DFT results

DFT-PBEsol gives FeYB2O6 in #148 (remark: not the ground state) a highest spin magnetic moment among all atomic sites of 3.982 μ_B. SevenNet-0 (machine-learned potential) predicts that Cu3SbTe3S in #160 has a transverse sound velocity vt of the polycrystalline aggregate of 0.895 km/s and a Debye temperature from elastic wave velocities of 102.0 K. DFT-PBEsol predicts that the gold scandium sulfide AuScS2 in #166 has a B0 of 70 GPa. DFT-PBEsol predicts that ordered Zn0.2Cd0.8S0.4Se0.6 in #160 has a ΔHf of -0.6 eV per atom. r2SCAN+D3(BJ) predicts that Ca3NbVO8 in Cm has a highest Γ-point phonon frequency of the simulation cell of 920.1 cm^-1. DFT-PBEsol predicts that CuAg3Si2Se6 in P1 (remark: doubtful) has a static dielectric constant κ of 13. DFT-HSE06 gives intermetallic NiCu3Ag2 in #164 (uniaxial [0001] strain of +1%) (remark: without LO-TO splitting) a maximum zone-center phonon frequency (no LO-TO splitting) of 247 cm^-1. PET-OMat-S+D3(BJ) (machine-learned potential) gives HfCl2Br2 in #13 a volume of 30 Å³/atom. DFT-PBEsol gives intermetallic MgPtPdGa in #47 (remark: without LO-TO splitting) a maximum zone-center phonon frequency (no LO-TO splitting) of 301 cm^-1. HSEsol predicts that intermetallic MoVW2 in #216 has an electronic density of states near the Fermi level (within about 0.2 eV) of 0.331 states/eV per atom and a Fermi-surface average of vF of 8.602 10⁵ m/s. DFT-HSE06 predicts that intermetallic Ta4Nb4MnFe in #65 (uniaxial [010] strain of +2.4%) has an electronic density of states near the Fermi level (within about 0.2 eV) of 0.553 states/eV per atom and a σ_uniaxial (tensile > 0) of 4.819 GPa. optPBE-vdW predicts that CSbO3 in #166 has a ΔHf of -1.3 eV per atom. DFT-HSE06 gives NbGa in P21/m a theoretical electronic band gap of 0.0 eV. r2SCAN+rVV10 gives ScGeSbTe4 in R3m a lowest optical phonon frequency at Γ (imaginary shown as negative) of 33.29 cm^-1. PBEsol+SOC predicts that La2O2Te in #164 has a theoretical electronic band gap of 0.9 eV. DFT-HSE06 gives PbAg2GeCl6 in #146 a volume of 29 Å³/atom.